Formula; Space group; Case; Theory; Remark; Formation enthalpy [eV/atom]
VNbO4; I41md; -; r2SCAN; -; -2.82
Ni2GeSi; Pmn21; -; LDA; -; -0.47
bismuth selenochloride; Pnma; -; LDA; doubtful: it includes the strain energy of another functional's geometry; -0.72
PbCdTe2; R-3m; -; PBEsol; -; -0.31
Cs2SnBr3I3; Fmm2; -; PBEsol; -; -1.26
PbSnSTe; R3m; -; PW91; doubtful: it includes the strain energy of another functional's geometry; -0.39
CuAl7; Pmmm; -; MACE-MPA-0 (machine-learned potential); -; -0.02
Zn2NCl; P3m1; sheet, 1 layer; PET-OMAD-S+D3(BJ) (machine-learned potential); -; -0.27